crystal; symmetry; functional; hole self-trapping energy [eV]; depth of the self-trapped hole's level [eV]
yellow-phase RbSnI3; Pnma; r2SCAN+rVV10; 0.196; 0.69